Computed values

Compound, System, Theory, Remark, Result
(2×2)-O/Ru(0001) with 1/4 ML of O at hcp sites, "HfCl4 adsorbed on a full inhibitor layer of (dimethylamino)trimethylsilane (bound by SiMe3(NMe2) → SiC3H9* + C2H6N*; 1.1 per nm²), less one molecule per cell,, 1.76 nm² cell, gas at 10 Pa", transition-state theory on optB88-vdW//r2SCAN+rVV10, not checked against measurements; with estimated vibrations, "lg θeq for molecular adsorption at 250 °C, with no reactions considered 0.0"
OH-terminated amorphous HfO₂ (6.7 OH nm⁻²), "reaction HfCl4 → HfCl3* + Cl* at a full inhibitor layer of butyl(dimethylamino)dimethylsilane (bound by SiMe2(nBu)(NMe2) + H* → SiC6H15* + C2H7N; 2.5 per nm²), 1.19 nm² cell, gas at 10 Pa", transition-state theory on HSE06-D3(BJ)//r2SCAN+rVV10, "not checked against measurements; from a constrained structure, not a true saddle; in the adsorbed product the ligand only bridges to the surface; one patch of a glass that a learned potential made; other bonds change too; the top may be a constrained point on the way into the layer; the top of the way in, as none of the reaction's own was located; with estimated vibrations", "log10 of net reaction events per site per second at 150 °C, disregarding competing reactions -8.6; log10 of net reaction events per site per second at 250 °C, disregarding competing reactions -7.3; log10 of net reaction events per site per second at 350 °C, disregarding competing reactions -6.4"
bare TiN(100), "reaction Ru(tmm)(CO)3 → Ru(tmm)(CO)2* + CO* (Ru(tmm)(CO)3 = tricarbonyl(trimethylenemethane)ruthenium) at a full inhibitor layer of isopropanol (bound by iPrOH → C3H7O* + ½ H2; 5.0 per nm²), 1.78 nm² cell, gas at 10 Pa", transition-state theory on r2SCAN+rVV10, not checked against measurements; with estimated vibrations, "Arrhenius activation energy of the reaction from the adsorbed state at 250 °C 2.30 eV; log₁₀ of the Arrhenius prefactor for the surface reaction starting from the adsorbed state, in s⁻¹, at 250 °C 11.3; log10 of the first-order rate constant for reaction of the adsorbed species, in s⁻¹, at 250 °C -10.9; log10(k_rev/s⁻¹) at 250 °C -0.5; lg(rf / s⁻¹) per site, reverse reaction excluded, T = 250 °C -20.9"
clean tungsten (110) surface, "tricarbonyl(cycloheptatriene)molybdenum adsorbed on a full inhibitor layer of butanal (bound by butanal → C4H7O* + ½ H2; 4.0 per nm²), 1.48 nm² cell, gas at 10 Pa", transition-state theory on r2SCAN+rVV10, not checked against measurements; with estimated vibrations, "lg θeq for molecular adsorption at 250 °C, with no reactions considered -9.4"